orthorhombic InAlAsP (Pmm2) / PET-OMat-S (machine-learned potential) / Voigt–Reuss–Hill shear modulus 34.38 GPa / isotropic Young's modulus in the Voigt–Reuss–Hill (VRH) scheme 87.33 GPa / Voigt-Reuss-Hill Poisson ratio ν_VRH 0.270 / Vickers hardness (empirical model) 5.191 GPa / aggregate compressional wave velocity VP 5.133 km s⁻¹ / isotropic aggregate VS 2.881 km s⁻¹
B2 AuCd (Pm-3m) / revPBE / density of states within about 0.2 eV of the Fermi energy 0.246 states/eV per atom / ⟨vF⟩ 15.16 10⁵ m/s
trigonal TaNbWC3 (P3m1), uniaxial [0001] strain of -0.75% / r2SCAN meta-GGA / strain energy per atom 0.779 meV/atom / σ (uniaxial, tension positive) -3.221 GPa
trigonal BeZnSeTe (P3m1) / DFT (PBEsol) / CBM effective mass 0.21 m0
FeCoPdCu (Pmmm) / EAM (force field) (remark: doubtful: it relaxed to a cell whose proportions differ from the given one's by over 8%) / lowest ω_opt(Γ) (< 0 if imaginary) 139.6 cm⁻¹
orthorhombic MnSnBi (Fmmm), -0.75% isotropic strain within the (010) plane / DFT (PBE) / mean atomic volume 22 Å³ per atom
2H-aluminum monophosphide, at 3 GPa / MACE-MPA-0 (machine-learned potential) / mean atomic volume 20 Å³ per atom
trigonal SrAl2Ge2 (P-3m1) / DFT (PBE) / density of states within about 0.2 eV of the Fermi energy 0.115 states/eV per atom